- gas-phase dissociative electron attachment e⁻ + GaH2(OMe) → GaH2 + OCH3⁻: PBE0-D3(BJ)//ωB97X-D3(BJ) (remark: not checked against measurements) thermochemical threshold energy at 0 K 2.42 eV
- gas-phase ion-pair dissociation e⁻ + SnOCl → SnO⁺ + Cl⁻ + e⁻: PBE0-D3(BJ)//ωB97X-D3(BJ) (remark: not checked against measurements) thermochemical threshold energy at 0 K 8.00 eV
- the gas-phase dissociative electron attachment e⁻ + SiCl3(SH) → SiCl3 + SH⁻: ωB97M-V//ωB97X-D3(BJ) (remark: not checked against measurements) thermochemical threshold energy at 0 K 1.60 eV
- gas-phase negative ion formation via e⁻ + WClBr3 → WClBr2 + Br⁻: B2GP-PLYP-D3(BJ)//ωB97X-D3(BJ) (remark: not checked against measurements) thermochemical threshold energy at 0 K 0.20 eV
- gas-phase dissociative electron attachment e⁻ + CuCp(NCMe) → CuCp⁻ + MeCN, NCMe: acetonitrile: ωB97M-V//ωB97X-D3(BJ) (remark: not checked against measurements; a structure keeps a stray imaginary mode) thermochemical threshold energy at 0 K 0.67 eV
- the gas-phase ion-pair formation e⁻ + Si(SiMe3)F2 → SiF2⁻ + SiMe3⁺ + e⁻: r²SCAN-D4//ωB97X-D3(BJ) (remark: not checked against measurements) thermochemical threshold energy at 0 K 7.36 eV
- gas-phase dissociative electron attachment e⁻ + AlH2(OMe) → AlH(OMe)⁻ + H: B2GP-PLYP-D3(BJ)//ωB97X-D3(BJ) (remark: not checked against measurements) thermochemical threshold energy at 0 K 2.49 eV
- gas-phase ion-pair formation e⁻ + TMDSO → (CH3)2SiHOSi(CH3)2⁺ + H⁻ + e⁻, parent molecule: 1,1,3,3-tetramethyldisiloxane: r²SCAN-D4//ωB97X-D3(BJ) (remark: not checked against measurements) thermochemical threshold energy at 0 K 9.07 eV
- gas-phase dissociative ionization e⁻ + RhCp(C2Me2)(CO) → RhCp(C2Me2) + CO⁺ + 2 e⁻, C2Me2: 2-butyne: PBE0-D3(BJ)//ωB97X-D3(BJ) (remark: not checked against measurements) thermochemical threshold energy at 0 K 15.35 eV
- the gas-phase dissociative ionization e⁻ + CF3CF2CH3 → CH3CF2CF2 + F⁺ + 2 e⁻, parent molecule: 1,1,1,2,2-pentafluoropropane: ωB97M-V//ωB97X-D3(BJ) thermochemical threshold energy at 0 K 22.85 eV
- gas-phase dissociative ionization e⁻ + SnMe3(vinyl) → SnMe3⁺ + C2H3 + 2 e⁻: B2GP-PLYP-D3(BJ)//ωB97X-D3(BJ) (remark: not checked against measurements) thermochemical threshold energy at 0 K 9.61 eV
- the gas-phase dissociative ionization e⁻ + SiOF(OH) → SiF(OH)⁺ + O + 2 e⁻: ωB97M-V//ωB97X-D3(BJ) (remark: not checked against measurements) thermochemical threshold energy at 0 K 15.27 eV
- gas-phase EI fragmentation pathway TaF4(NH2) + e⁻ → TaF3(NH2) + F⁺ + 2e⁻: ωB97M-V//ωB97X-D3(BJ) (remark: not checked against measurements) thermochemical threshold energy at 0 K 23.65 eV
- the gas-phase dissociative ionization e⁻ + i-C3F7 → CF3CF⁺ + CF3 + 2 e⁻, parent molecule: heptafluoroisopropyl radical: ωB97M-V//ωB97X-D3(BJ) (remark: not checked against measurements) thermochemical threshold energy at 0 K 14.10 eV
- gas-phase dissociative electron attachment e⁻ + Zr(MeCp)2 → Zr(MeCp)⁻ + MeCp: PBE0-D3(BJ)//ωB97X-D3(BJ) (remark: not checked against measurements) thermochemical threshold energy at 0 K 4.04 eV
- gas-phase dissociative ionization e⁻ + BHMeCl → BHCl + CH3⁺ + 2 e⁻: B2GP-PLYP-D3(BJ)//ωB97X-D3(BJ) (remark: not checked against measurements) thermochemical threshold energy at 0 K 14.20 eV